strontium vanadium manganese oxide Sr$_{6}$V$_{3}$MnO$_{14}$ (Amm2) by PBE+U => volume per atom 13.1 A^3/atom